Compound, Symmetry, System, Functional, Remark, Absolute Seebeck coefficient S(T = 600 K) at doping level N = 1e+18 cm⁻³ [μV/K], Absolute Seebeck coefficient S(T = 600 K) at doping level N = 1e+19 cm⁻³ [μV/K], Absolute Seebeck coefficient S(T = 600 K) at doping level N = 1e+20 cm⁻³ [μV/K], Absolute Seebeck coefficient S(T = 600 K) at doping level N = 1e+21 cm⁻³ [μV/K]
Ca2Sc2Si2O, I4/mmm, electrons, r²SCAN + SOC, "The undoped crystal's own electrons and holes change the coefficient by 10 μV/K or more up to 10²⁰ per cm³ at 300 K, up to 10²¹ at 600 K and up to 10²¹ at 900 K, and the second set's often at heavier doping and lower temperature too. Those values hang on the overlap, and on giving electrons and holes the same relaxation time. r2SCAN can close a real gap", -15, -16, -22, -27